## MnFeNiO4 (Imma, no. 74), P = 5 GPa
DFT (PBEsol) results
net magnetization: 0.14 Bohr magnetons per atom

## NaCl-type holmium arsenide
DFT (PBEsol) results
remark: not the ground state
net magnetization: 1.92 Bohr magnetons per atom

## TaVO4 (Cmmm, no. 65), using the TaWO4 cell parameters
DFT (PBEsol) results
net magnetization: 0.28 Bohr magnetons per atom

## CoCu (P-6m2, no. 187)
DFT (PBE) results
net magnetization: 0.77 Bohr magnetons per atom

## MgCoO2 (Pmn21), +1% biaxial strain in the (010) plane
AM05 results
net magnetization: 0.75 Bohr magnetons per atom

## γ′-trinickel aluminide, P = 16 GPa
r2SCAN meta-GGA results
net magnetization: 0.21 Bohr magnetons per atom
measured: Ni3Al (Pm-3m) at ambient pressure: saturation moment per atom 0.0563 μB (magnetization measurement)

## YMoSe3 (P3m1, no. 156), +2.4% (0001) biaxial strain
DFT-LDA results
net magnetization: 0.24 Bohr magnetons per atom

## YRu3SnSi (P-6m2, no. 187)
RPBE results
net magnetization: 0.11 Bohr magnetons per atom

## chromium difluoride (P2_1/c, no. 14)
LDA (VWN)+U results
net magnetization: 1.33 Bohr magnetons per atom

## FeTi2Te3Se (Cm, no. 8)
DFT (PBE) results
net magnetization: 0.27 Bohr magnetons per atom

## TiV2NbO8 (C2/m, no. 12), +1.6% (010) biaxial strain
DFT (PBE) results
net magnetization: 0.25 Bohr magnetons per atom

## CdMnSSe (Cm, no. 8)
SCAN results
net magnetization: 1.25 Bohr magnetons per atom